DFT results

## amorphous In-Ga oxide (In:Ga = 3:1), In atom (bonded to 5 O; 3.87 Å from the defect) at interstitial H (charge -1; as H on metal; nearest metals Ga at 1.7 Å, In at 2.0 Å, Ga at 2.6 Å, In at 3.6 Å and Ga at 3.7 Å)
HSE06 on r2SCAN geometries results
remark: such values missed their lab check, which had only other elements; a learned potential made the glass; usually not the lowest form at this charge; the sign means little, as η is near 1
¹¹⁵In nuclear quadrupole coupling constant (C_Q): 113 MHz

## amorphous In-Ga-Zn oxide (In:Ga:Zn = 5:1:6), In atom (bonded to 7 O; 3.86 Å from the defect) at interstitial H (charge +1; as a hydroxyl; nearest metals Zn at 2.2 Å, In at 2.5 Å, Zn at 2.5 Å, In at 2.5 Å and In at 2.6 Å)
HSE06 on r2SCAN geometries results
remark: such values missed their lab check, which had only other elements; a learned potential made the glass
¹¹⁵In nuclear quadrupole coupling constant (C_Q): 140 MHz